Formula	Theory	Remark	Energy change of the surface reaction, each species adsorbed on its own [eV]
the reaction CH2N* → HCN* + H* on Ru(0001)	rev-vdW-DF2	not checked against measurements	0.12
scission of surface-bound MoO(OH) into surface-bound MoO and OH on Mo(110)	r²SCAN+rVV10//rev-vdW-DF2	this method puts whole depositions too far uphill	0.10